Computed values

Task: estimate the PBEsol result for Cu2ZnGeS3Te [No. 8] (P1 order with 50% unlike pairs).
Answer: energy relative to the Cm order -0.007 meV/atom